First-principles data

1. diamond cubic Si (space group Fd-3m), interstitial N, charge 0, spin 1/2, about Cs symmetry, nucleus: Si with 4 Si at 2.36 to 2.45 Å, 5.66 Å from the atom with the most spin: HSE06 hybrid DFT site spin magnetisation (Voronoi-cell integration) 0.060 electrons, integrated s spin density inside the atomic PAW sphere 0.010 electrons, spin-up minus spin-down p occupation in the atom's PAW sphere 0.021 electrons
2. surface reaction cyclo[C(CHCH)CH(O)CHCHCHCH](ads) → cyclo[C(CHC)CH(O)CHCHCHCH](ads) + H(ads) on Ru(10-15): optB88-vdW//rev-vdW-DF2 (remark: the same calculation in rev-vdW-DF2 missed its lab check) Ea from the adsorbed reactant 0.06 eV
3. gaseous Al(SiCl3)Cl2, name: dichloro(trichlorosilyl)aluminium: binary-encounter-Bethe (BEB) theory on Hartree-Fock orbitals with an ωB97M-V threshold (remark: not checked against measurements) maximum of the total ionization cross section σ_ion(E) for electron collisions 19.7 Å², E(σ_max) for electron-impact ionization 70 eV
4. otherwise H-covered 4H-SiC(0001), reaction CH3* + H* → CH4(g) (recombinative desorption) at two neighbouring top atoms (Si-CH3 and Si-H), 0.98 nm² cell: r2SCAN+rVV10 (remark: its k-points omit Γ, so the gap may be too wide) vacuum-referenced LUMO level of the slab after the step and desorption of any gaseous product -3.62 eV
5. In-Ga-Zn oxide (amorphous, 1:1:4 metal atomic ratio), Zn atom (bonded to 5 O; 3.81 Å from the defect) at interstitial H (charge +1; as a hydroxyl; nearest metals Zn at 2.5 Å, Zn at 2.5 Å, Zn at 2.6 Å, Zn at 2.7 Å and Ga at 3.2 Å): r2SCAN meta-GGA (remark: not checked against measurements; a learned potential made the glass; without the cell's charged background, about 0.2 eV higher per unit of positive charge; with the core hole its sign may differ) initial-state ΔBE(Zn 1s) vs. the Zn mean in the defect-free film -0.29 eV, initial-state zinc 1s core-electron binding energy minus that of the same atom without the defect -0.01 eV
6. gas-phase reaction MgCp2(NHMe2) → MgCp2 + HNMe2: a collision-limit estimate on ωB97M-V//PBE0-D3(BJ) (remark: not checked against measurements; at the collision or kT/h limit) log10(k∞,max/s⁻¹) at 300 °C 13.1
7. Ta (space group Im-3m, no. 229), freestanding [111]-oriented nanowire, 0.98 nm in diameter,, 12 atoms per repeat: PBEsol on rescaled r2SCAN geometries (remark: this method missed its lab check on elements' work functions) work function 4.27 eV
8. amorphous InGaZnO4 (cooled at 270 K/ps), O atom (bonded to 2 In and 2 Zn; 3.61 Å from the defect) at an O vacancy (charge +2; the missing O was bonded to 1 In, 1 Ga and 1 Zn; nearest metals In at 2.6 Å, Zn at 2.7 Å, Zn at 2.8 Å, Ga at 2.9 Å and In at 3.1 Å): r2SCAN meta-GGA (remark: such values missed their lab check; a learned potential made the glass; includes a lasting rearrangement of the glass) C_Q(¹⁷O) 2.74 MHz, EFG tensor asymmetry 0.62
9. bare (010) face of beta-Ga2O3, surface O atom (bonded to Ga, and to Mo of the adsorbate; 0.4 Å above the adsorbate-free surface's top heavy atom) beside the adsorbed product of the step MoO2Cl2 → MoO2Cl* + Cl*, coverage 0.73 per nm²: r2SCAN ΔSCF on r2SCAN+rVV10 geometries (remark: its lab check passed, but had no case like this; the surface is metastable, as it has a lower form; the product may have lower forms) BE(O 1s) relative to E_vac of the surface prior to adsorption (single-line experimental calibration) 537.02 eV, XPS chemical shift of O 1s from the substrate component 0.68 eV, O 1s initial-state shift vs. the substrate line 1.13 eV, final-state contribution to the O 1s core-level shift relative to the substrate peak -0.45 eV
10. Ge–H bond oxidation in Ge(GeH3)F2-H (germanium cluster model) by aqueous H2O2, 3 further explicit waters, etchant at 1 mol/L, multistep oxidation: PBE0-D3(BJ)/SMD//B3LYP-D4 (remark: this method missed its lab check; the change with temperature is unreliable; ωB97M-V's barriers for Ge and SiGe are far above those from measured etch rates) decadic logarithm of the Eyring–Polanyi rate per bond in s⁻¹ at 80 °C with etchant at 1 mol dm⁻³ -6.2
11. restructured clean m-HfO2(001) after adsorption of 8.5 HCl molecules per nm², removal of one surface atom as H2O(g), 1.05 nm² cell: r2SCAN+rVV10 (remark: not checked against measurements; a rebuilt layer, which a real surface needn't reach; an upper bound) E_removal (easiest site found, any ligands from the surface) 2.44 eV
12. monoclinic Hf0.5Zr0.5O2, space group P21/c, with Ge substituted on 3.12% of the cation sublattice, stress-free, one quasi-random Zr16Hf15GeO64 cell: r2SCAN meta-GGA (remark: not checked against measurements) pseudocubic short-axis length 5.126 Å, middle pseudocubic lattice parameter 5.177 Å, longest pseudocubic lattice parameter 5.330 Å